Simulation summary

Q: What does HSE12s give for Bi2In2Au3 (001) [C2/m, monoclinic] (17.2 Å film)?
A: The vacuum work function is 4.02 eV.

Task: estimate the MS1 result for SnCd2SiP4 [I-4, tetragonal] (remark: doubtful: it includes the strain energy of another functional's geometry).
Answer: formation energy -0.15 eV per atom

Task: estimate the HISS result for HgAsP (11-20) [R3m, rhombohedral] (5.1 Å film).
Answer: CBM depth below vacuum 3.72 eV

Task: estimate the DFT-HSE06 result for CrLiRb2I6 (10-10) [P-3m1, trigonal] (13.6 Å film).
Answer: E_vac − E_VBM 5.89 eV

Task: estimate the HSEsol result for Pt4Rh3Ru2 (100) [C2/m, monoclinic] (10.9 Å film) (remark: doubtful: it includes the strain energy of another functional's geometry).
Answer: γ_surf 3.29 J/m^2

Q: What does DFT-PBEsol give for a Hf_Ni (q = 0) center in Ni2HfAs2 [P-3m1, trigonal] (30-atom cell)?
A: The density of states within about 0.4 eV of the Fermi energy is 0.486 states/eV per atom.

Q: What does DFT-HSE06 give for an Ag_In center in InCu4Dy [F-43m, cubic] (1 in 4) (remark: doubtful: it includes the strain energy of another functional's geometry)?
A: The energy of substitution is -7.76 eV.

Task: estimate the DFT-PBEsol result for an Ag_In (q = 0) center (site 1 of 2) in InAg [P6/mmm, hexagonal] (36-atom cell, In-rich).
Answer: energy of formation 0.47 eV

Task: estimate the DFT-PBEsol result for Cu2CaGeS4 [I-42m, tetragonal] (remark: without LO-TO splitting).
Answer: top zone-centre optical mode 387 cm⁻¹

Q: What does DFT-PBEsol give for TiAl2 [Pmmn]?
A: The density of states within about 0.2 eV of the Fermi energy is 0.718 states/eV per atom.

Q: What does rVV10 give for a P_Se center (site 4 of 4) in NbMo2VSe8 [P-6m2, hexagonal] (1 in 24) (remark: doubtful)?
A: The energy of substitution is 1.22 eV.

Q: What does rev-vdW-DF2 give for Al3RhS6 (11-20) [R-3, rhombohedral] (9.0 Å film)?
A: The CBM depth below vacuum is 5.69 eV.

Q: What does DD-PBE0 give for a neutral Cl interstitial in LiBaInCl6 [P312] (27-atom cell)?
A: The calculated energy gap between occupied and unoccupied states is 3.807 eV, the net μ_spin per cell is 1 μ_B and the highest spin moment of any atom is 0.598 μ_B.

Task: estimate the GAM result for a Si_C center (site 1 of 3) in EuH2C2O6 [Amm2, orthorhombic] (1 in 8).
Answer: calculated widest DOS gap near the Fermi level E_F 2.881 eV and calculated energy gap between occupied and unoccupied states 0.000 eV

Q: What does PET-OMat-S (machine-learned potential) give for AlPtNi [Pnma, orthorhombic]?
A: The transverse elastic wave velocity in the polycrystal is 2.330 km s⁻¹ and the elastic Debye temperature θ_D is 329.0 K.

Q: What does DFT-HSE06 give for layered perovskite potassium tetrafluorozincate?
A: The calculated widest DOS gap near the Fermi level E_F is 6.796 eV and the calculated energy gap between occupied and unoccupied states is 6.796 eV.

Task: estimate the DFT-r2SCAN result for V substituting for Hf in CrHfAs2 [P-3m1] (1 in 8).
Answer: density of states within about 0.4 eV of the Fermi energy 0.428 states/eV per atom, electron spin polarization in an energy window around E_F 0.42 %, net μ_spin per cell 1.68 μ_B and highest spin moment of any atom 3.129 μ_B

Task: estimate the HSE06+D3 result for an As_S center in SiSSe [C2/m, monoclinic] (10% As).
Answer: calculated widest DOS gap near the Fermi level E_F 1.759 eV, calculated energy gap between occupied and unoccupied states 1.759 eV, net μ_spin per cell 1 μ_B and highest spin moment of any atom 0.380 μ_B

Q: What does BLYP give for a v_Ni (q = 0) center in Pb3NiY5 [P6_3/mcm, hexagonal] (36-atom cell)?
A: The density of states within about 0.4 eV of the Fermi energy is 0.752 states/eV per atom.

Task: estimate the WC result for NaPSe3 (110) [C2/m, monoclinic] (12.0 Å film).
Answer: CBM depth below vacuum 4.16 eV

Q: What does DFT-PBEsol give for Cu2GdGe2 [I4/mmm, tetragonal] (remark: without LO-TO splitting)?
A: The top zone-centre optical mode is 266 cm⁻¹.

Q: What does r²SCAN+rVV10 give for a Cu_Pt center in PtY2Si3 [P6/mmm, hexagonal] (1 in 4)?
A: The energy of substitution is 1.87 eV.

Q: What does PBEsol+DMFT give for a Zr_Hf center (6-fold site) in SnVHf10Sb4 [C2, monoclinic] (1 in 20)?
A: The maximum dynamically screened moment of a d shell in the paramagnetic state is 0.476 μ_B and the maximum short-time (τ = 0) d-shell moment is 1.952 μ_B.

Task: estimate the DFT-HSE06 result for AlAu2 (001) [Pnma, orthorhombic] (4.4 Å film).
Answer: vacuum work function 4.63 eV